Simulation summary

r²SCAN ΔSCF on r²SCAN+rVV10 geometries predicts that a surface F atom (bonded to Sn, and to Mo of the adsorbate; level with the adsorbate-free surface's top heavy atom) beside reacted MoO2Cl2 (turned into Cl2FMoO2 (with F from the slab, on F and Sn)) on fluorinated (110) face of rutile-phase SnO2 carrying 4.7 terminal and 4.7 bridging fluorine atoms per square nanometer (coverage 0.78 per nm²) (remark: its lab check passed, but had no case like this; other products may be lower) has a F 1s core ionization energy (relative to the vacuum level of the surface with no adsorbate, calibrated using one experimental peak) of 691.60 eV. HSE06 ΔSCF on r²SCAN+rVV10 geometries predicts that an F atom (bonded to Xe) of intact adsorbed XeF2 on monoclinic HfO2(001) hydroxylated to 7.6 bridged OH groups/nm² (coverage 0.95 per nm²) (remark: its lab check passed, but had no case like this; at best metastable, as a reacted form is lower; less sure, as electrons probably drifted into a level that the hole pulls down) has a F 1s core ionization energy (relative to the vacuum level of the surface with no adsorbate, calibrated using one experimental peak) of 690.41 eV. PBEsol ΔSCF on r²SCAN+rVV10 geometries predicts that an F atom (in F5W; bonded to W, and to In of the surface; one of 2 alike) of reacted WF6 (split into F5W (on In and O) and F (on In)) on bare bixbyite In2O3(111) (coverage 0.56 per nm²) (remark: its lab check passed, but had no case like this; other products may be lower) has a F 1s core ionization energy (relative to the vacuum level of the surface with no adsorbate, calibrated using one experimental peak) of 691.12 eV. HSE06 ΔSCF on r²SCAN+rVV10 geometries predicts that an F atom (bonded to Mo, and to Ga of the surface; one of 3 alike) of intact adsorbed MoF6 on bare β-Ga2O3 (010) surface (coverage 0.73 per nm²) (remark: its lab check passed, but had no case like this; the surface is metastable, as it has a lower form; partly dissociated, with a bond stretched by over 18%; at best metastable, as a reacted form is lower; a bond of the surface opens) has a F 1s core ionization energy (relative to the vacuum level of the surface with no adsorbate, calibrated using one experimental peak) of 691.00 eV. PBEsol ΔSCF on r²SCAN+rVV10 geometries gives an F atom (in C5HF6O2; bonded to C; one of 6 alike) of reacted hexafluoroacetylacetone (enol) (split into C5HF6O2 (on Mg) and H (on O)) on bare MgO(100) (coverage 0.71 per nm²) (remark: its lab check passed, but had no case like this; other products may be lower) a F 1s core ionization energy (relative to the vacuum level of the surface with no adsorbate, calibrated using one experimental peak) of 692.93 eV. r²SCAN ΔSCF predicts that an added F atom (bonded to 3 Hf at 2.14 to 2.65 Å and 1 Ti at 2.56 Å; 2.4 Å into the orthorhombic Hf0.5Zr0.5O2 from the electrode's outer plane that the polarization points towards) at interstitial F (2.4 Å into the orthorhombic Hf0.5Zr0.5O2 from the electrode's outer plane that the polarization points towards) in a stack of orthorhombic Hf0.5Zr0.5O2 capacitor with TiN(111) electrodes and an excess of 5.6 oxygen atoms per nm² (remark: atoms' shifts narrowly missed their lab check; one small model of the interface; the oxide has a head-to-head domain wall; the oxide's binding energies are probably too high) has a Fermi-level-referenced F 1s binding energy (calibrated with one measured line) of 686.04 eV. RPBE ΔSCF on r²SCAN+rVV10 geometries gives an F atom (bonded to Pt of the surface; F-surface Pt 1.95 Å) of reacted ClF3 (split into ClF (on Pt) and 2 × F (on Pt)) on bare Pt(111) (coverage 0.94 per nm²) (remark: its lab check passed, but had no case like this; other products may be lower) a F 1s BE (vs. EF, one-point calibration to experiment) of 681.45 eV. HSE06 ΔSCF on r²SCAN+rVV10 geometries predicts that an F atom (bonded to Zn of the surface) of reacted NF3 (split into FN (on O) and 2 × F (on Zn)) on clean wurtzite ZnO(10-10) (coverage 0.75 per nm²) (remark: its lab check passed, but had no case like this; other products may be lower; less sure, as electrons probably drifted into a level that the hole pulls down) has a F 1s core ionization energy (relative to the vacuum level of the surface with no adsorbate, calibrated using one experimental peak) of 687.99 eV. RPBE ΔSCF on r²SCAN+rVV10 geometries predicts that an F atom (in F3S, which has no bond to the surface; bonded to S; F-S 1.68 Å) of reacted SF6 (split into F3S (with no bond to the surface) and 3 × F (on Al)) on clean Al(111) surface (coverage 0.91 per nm²) (remark: its lab check passed, but had no case like this; other products may be lower; a charge-transfer final state, so the main line may lie higher) has a F 1s BE (vs. EF, one-point calibration to experiment) of 684.09 eV. HSE06 ΔSCF on r²SCAN+rVV10 geometries gives a surface F atom (bonded to Al; 0.1 Å below the adsorbate-free surface's top heavy atom; one of 2 alike) beside intact adsorbed HF on AlN(0001) with 3/4 ML of F (1 ML = one per top-layer Al atom) (coverage 1.00 per nm²) (remark: its lab check passed, but had no case like this; the slab has an unscreened polarization field; partly dissociated, with a bond stretched by over 18%; the slab's own field lowers the top's lines by roughly 0.55 eV against the substrate's; a bond of the surface opens) a F 1s core ionization energy (relative to the vacuum level of the surface with no adsorbate, calibrated using one experimental peak) of 690.53 eV. r²SCAN ΔSCF on r²SCAN+rVV10 geometries predicts that an F atom (in C2H2F3O2; bonded to C; one of 3 alike) of reacted CF3COOH (turned into C2H2F3O2 (with H from the slab, on Si)) on Si(111) slab with every first-layer Si singly terminated by H (coverage 0.87 per nm²) (remark: other products may be lower) has a F 1s core ionization energy (relative to the vacuum level of the surface with no adsorbate, calibrated using one experimental peak) of 692.82 eV.